Simulation summary

* IrRu2LaSi2 (space group Cmmm, no. 65): r2SCAN net spin moment 0.00 μB per atom
* HgCu2SiTe4 (space group Pmm2, no. 25): r2SCAN+rVV10 net spin moment 0.00 μB per atom
* ordered Ba0.5Ca0.5ZrO3 (space group Imm2, no. 44): r2SCAN net spin moment 0.00 μB per atom
* IrMg2H2 (space group Cmcm, no. 63): PBEsol net spin moment 0.00 μB per atom
* Cr3GaS6 (space group R3, no. 146): r2SCAN net spin moment 0.90 μB per atom
* Be2ZnCl6 (space group Ccce, no. 68): r2SCAN+rVV10 net spin moment 0.00 μB per atom
* Ga3U (space group Pm-3m, no. 221): r2SCAN net spin moment 0.00 μB per atom
* NiHoSb (space group F-43m, no. 216): r2SCAN (remark: 4f moments left out) net spin moment 0.00 μB per atom
* Sc3IF8 (space group P4/mmm, no. 123): r2SCAN net spin moment 0.00 μB per atom
* ZrGe2TeF6 (space group Amm2, no. 38): r2SCAN+D4 net spin moment 0.00 μB per atom
* CoLiNa2F6 (space group P-31m, no. 162): r2SCAN+U (remark: the magnetic order is undecided) net spin moment 0.00 μB per atom
* Co2KSe2Br2 (space group Immm, no. 71): r2SCAN+rVV10 net spin moment 0.00 μB per atom